Calculated properties

With RPBE, we obtain for Mo diffusion along the coincidence interface of Ir(111) with Si-terminated 3C-SiC(111) (matched at 4:3 surface cells, rotated by 30°, SiC strained by 1.9% and 1.9%) (remark: the same calculation in r2SCAN missed its lab check; an idealized interface) a substitutional molybdenum energy relative to the most stable molybdenum state there of 0.00 eV and a substitutional molybdenum–iridium vacancy pair energy relative to the most stable molybdenum state there of 1.12 eV. Calculations on Mo GB diffusion in bcc W (along the Σ3(112)[1-10] STGB) with DFT-PBEsol (remark: the same calculation in r2SCAN missed its lab check) yield a substitutional molybdenum energy relative to the most stable molybdenum state there of 0.00 eV and a substitutional molybdenum–tungsten vacancy pair energy relative to the most stable molybdenum state there of 3.05 eV. Calculations on Mo diffusion along the coincidence interface of Ru(0001) with Ta-terminated WC-type TaN(0001) (16:13 heterointerface supercell, azimuthal angle 13.9°, misfit strain of 2.2% and 2.2% accommodated in TaN) with RPBE (remark: the same calculation in r2SCAN missed its lab check; an idealized interface) yield a substitutional molybdenum energy relative to the most stable molybdenum state there of 0.00 eV. With DFT-r2SCAN, we obtain for diffusion of Mo along the fcc Ir Σ5 (210)[001] symmetric tilt GB (remark: this method missed its lab check) a substitutional molybdenum energy relative to the most stable molybdenum state there of 0.00 eV, a substitutional molybdenum–iridium vacancy pair energy relative to the most stable molybdenum state there of 1.26 eV and a ΔE of the Mo interstitial or interstitialcy vs. the most stable Mo configuration there of 1.92 eV.